When a neutral lead vacancy in a sheet of PbGeS3 (20-atom supercell) is calculated with HSE06 (remark: doubtful), the electron affinity is 5.2 eV.
We ran PBEsol on neutral antisite beryllium on the hafnium sublattice in hexagonal Be5Hf [P6/mmm, no. 191] (54-atom cell, Be-rich growth conditions) (remark: doubtful: it includes the strain energy of another functional's geometry) and found that its formation energy is 1.4 eV.